At the one-shot HSE06 on r2SCAN+rVV10 orbitals and geometries level, a free-standing (010) film of 6 cation layers cut from polar orthorhombic (Pca21) HfO2 (polar axis c, 2×1 cell, bare, doped with 1 Ti for Hf per 53 Å² cell, dopants in the outermost cation layer at the face with the higher vacuum level before doping) (remark: the same calculation in r2SCAN+rVV10 missed its lab check) shows a segregation energy, E(Ti at this site) − E(Ti at film center) of -0.727 eV per Ti.